{"compound": "gas-phase ion-pair formation e⁻ + GeEt2Cl2 → GeEtCl2⁻ + C2H5⁺ + e⁻", "method": "B2GP-PLYP-D3(BJ)//ωB97X-D3(BJ)", "remark": "not checked against measurements", "minimum energy thermochemically required for the reaction at 0 K [eV]": 8.50}
{"compound": "a-HfO2 dielectric layer contacted on both sides by TaN(001)", "system": "interface no. 2", "method": "r²SCAN", "remark": "one small model of the interface; the same calculation in HSE06 failed its lab check", "n-type Schottky barrier height (metal Fermi level to oxide CBM) [eV]": 0.78}
{"compound": "pristine tungsten (110) substrate", "system": "surface W atom (bonded to H and 10 W; level with the adsorbate-free surface's top heavy atom; one of 3 alike) beside reacted H2 (split into 2 × H (on W)), adsorbate coverage of 0.88 per nm²", "method": "r2SCAN ΔSCF on r2SCAN+rVV10 geometries", "remark": "its lab check passed, but had no case like this; other products may be lower", "W 4f7/2 core-level binding energy (CLBE, Fermi-level reference, aligned to one measured peak) [eV]": 31.22, "tungsten 4f7/2 core-electron binding energy shift (ΔCEBE) from the same level in the substrate [eV]": -0.18, "initial-state part of BE(W 4f7/2) − BE(substrate W 4f7/2) [eV]": 0.02, "final-state (screening) contribution to the W 4f7/2 binding energy shift from the substrate line [eV]": -0.20}
{"compound": "neutral Ne atom interacting with a neutral Nb atom in vacuum", "system": "lowest-energy electronic solution found, head-on encounter, energy as E_CM", "method": "scalar-relativistic LDA", "remark": "not checked against measurements", "apsis of the collision at 1 eV [angstrom]": 1.866, "apsis of the collision at 3 eV [angstrom]": 1.678, "apsis of the collision at 10 eV [angstrom]": 1.438, "apsis of the collision at 30 eV [angstrom]": 1.184, "apsis of the collision at 100 eV [angstrom]": 0.898, "apsis of the collision at 300 eV [angstrom]": 0.677}
{"compound": "SiMe3Cl adsorbed on hydroxylated α-Al2O3(0001), with 15.3 bridging OH per nm²", "system": "associative (non-dissociative) adsorption at 0.73 nm⁻²", "method": "RPA@PBEsol//r2SCAN+rVV10", "remark": "not checked against measurements", "energy of adsorption, negative when adsorption is favorable [eV]": -0.35}
{"compound": "NiSi", "space_group": "Pnma", "system": "freestanding 1.28-nm-diameter nanowire oriented along the [010] direction, modeled as a periodic Ni18Si18 cell of 36 atoms", "method": "r²SCAN", "average relaxation-induced bond strain with respect to the ideal as-cut geometry [%]": -1.6, "maximum internuclear distance across the wire [angstrom]": 11.9}
{"compound": "the gas-phase dissociative electron attachment e⁻ + ReO3 → ReO2 + O⁻", "method": "ωB97M-V//ωB97X-D3(BJ)", "remark": "not checked against measurements", "minimum energy thermochemically required for the reaction at 0 K [eV]": 4.90}
{"compound": "bare Mo(110)", "system": "reaction Mo(cht)(CO)3 → Mo(cht)(CO)2* + CO* (Mo(cht)(CO)3 = tricarbonyl(cycloheptatriene)molybdenum) at a full inhibitor layer of bis(dimethylamino)dimethylsilane (bound by SiMe2(NMe2)2 → SiC6H17N2* + ½ H2; 2.0 per nm²), 1.54 nm² cell, gas at 10 Pa", "method": "transition-state theory on r2SCAN+rVV10", "remark": "not checked against measurements; from a constrained structure, not a true saddle; the inhibitors move aside, over an unknown barrier; the rate leaves out the wait in a deeper state, so may be far too fast; the top may be a constrained point on the way into the layer; with estimated vibrations", "Arrhenius activation energy E_a with the adsorbed state as initial state, T = 250 °C [eV]": 0.93, "log10(A / s⁻¹) for the reaction from the adsorbed state at 250 °C": 10.7, "base-10 logarithm of the unimolecular rate constant from the adsorbed state in s⁻¹ at 250 °C": 1.7, "common logarithm of the rate coefficient for the reverse process (per second) at 250 °C": -22.1, "log10 γ (γ = reaction probability per collision) at 250 °C": -10.4}
{"compound": "neutral Lu atom interacting with a neutral Pt atom in vacuum", "system": "lowest-energy electronic solution found, vs. two non-interacting atoms", "method": "scalar-relativistic Hartree-Fock", "remark": "not checked against measurements; lacks spin-orbit coupling, which matters here", "interaction energy at a separation of 1.1 Å [eV]": 169.8, "interaction energy at a separation of 1.2 Å [eV]": 104.9, "interaction energy at a separation of 1.3 Å [eV]": 65.02, "interaction energy at a separation of 1.4 Å [eV]": 40.01, "interaction energy at a separation of 1.5 Å [eV]": 24.27, "interaction energy at a separation of 1.6 Å [eV]": 14.32}
{"compound": "the first transition state in the aqueous cleavage of the In-P bond of In(OH)2(H2O)-PH2 (a cluster model of InP) by acetic acid", "system": "3 further explicit waters, etchant at 1 mol/L, a path on which the metal first binds the new group; at this point: 2 In-O bonds form", "method": "ωB97M-V/SMD//B3LYP-D4", "In-P Wiberg bond order (bond to the leaving group)": 0.89, "central In atomic charge (IAO) [e]": 1.36, "intrinsic atomic orbital (IAO) charge of the departing phosphorus [e]": -0.28}
{"compound": "beta-WP2", "system": "relaxed using the r2SCAN functional, a the shortest axis and b the longest", "method": "LAK", "average Fermi velocity [×10⁵ m/s]": 4.75}
{"compound": "CH2CHC(O)CHCHC* → CH2CHC(O)CHCC* + H* on Rh(211)", "method": "r2SCAN+rVV10//rev-vdW-DF2", "remark": "the same calculation in rev-vdW-DF2 missed its lab check; the slab's lower magnetic state isn't used", "activation energy from the adsorbed reactant [eV]": 0.83}
{"compound": "ZnGaInO4", "space_group": "P2/m", "system": "V_In, cation-ordered model, 6-fold O-coordinated In site, mean neighbour distance 2.19 Å, spin moment 2 μB at charge -1 and 1 μB at charge -2", "method": "HISS", "remark": "one charge is never the lowest (negative U)", "generalised configuration coordinate offset ΔQ between the -1 and -2 charge states [amu^½ Å]": 3.14, "largest single-atom relaxation between charge states -1 and -2 [angstrom]": 0.21}
{"compound": "diamond cubic Si", "space_group": "Fd-3m", "system": "Ge on Si's site next to N on Si's site, charge 0, spin 1/2, about C3v symmetry, nucleus: Si with 4 Si at 2.34 to 2.36 Å, 3.84 Å from the atom with the most spin, mean of 6 alike", "method": "r2SCAN on HSE06 geometries", "remark": "sensitive to the k-mesh", "net spin within the atom's Voronoi cell [electrons]": 0.003}
{"compound": "orthorhombic Pbca (antipolar) HfO2 doped with Si at a 3.12% cation-site fraction and made O-deficient by uncompensated vacancies on 1.56% of O sites", "system": "fully relaxed, single Hf31SiO63 SQS", "method": "r2SCAN+rVV10", "average Bader charge of Si [e]": 1.85, "average Bader charge of Hf [e]": 2.73, "average Bader charge of O [e]": -1.37}
{"compound": "CaAuIn", "space_group": "Pnma", "system": "r2SCAN structure, axes b < a < c", "method": "LAK + Boltzmann transport with a constant relaxation time", "remark": "the same calculation in r2SCAN missed its lab check on Hall coefficients for a constant mean free path", "ordinary Hall coefficient for B ∥ a and ω_cτ ≪ 1 at 295 K (R_H < 0 for electrons) [×10⁻¹⁰ m³/C]": 3.41, "normal Hall coefficient at 295 K (low field along b, negative for n-type conduction) [×10⁻¹⁰ m³/C]": -5.63, "normal Hall coefficient at 295 K in a weak magnetic field parallel to c (negative for n-type conduction) [×10⁻¹⁰ m³/C]": -2.76, "orientation-averaged normal Hall coefficient at 295 K (low field, negative for n-type conduction) [×10⁻¹⁰ m³/C]": -1.66}